Calculated properties

formula; case; method; remark; result
2×1-reconstructed Si(001), otherwise H-terminated; reaction SiH3CH3(g) → SiH3* + CH3* (dissociative adsorption) at the two atoms of one dimer (bare Si and bare Si), surface cell area 2.36 nm²; HSE06-D3(BJ)//r2SCAN+rVV10 with a CCSD(T) cluster correction; not checked against measurements; "energy of adsorption before reaction, with negative values for bound states -0.44 eV; energy of reaction, from isolated reactants to product -2.37 eV"
α-cristobalite SiO₂(101) with 4.9 Q3 silanols (single Si-OH) per nm²; reaction O-H* + B2H6 → O-B2H5* + H2 (first ligand exchange), surface cell area 1.63 nm²; ωB97M-V//r2SCAN+rVV10 with a CCSD(T) cluster correction; not checked against measurements; energy of adsorption before reaction, with negative values for bound states -0.30 eV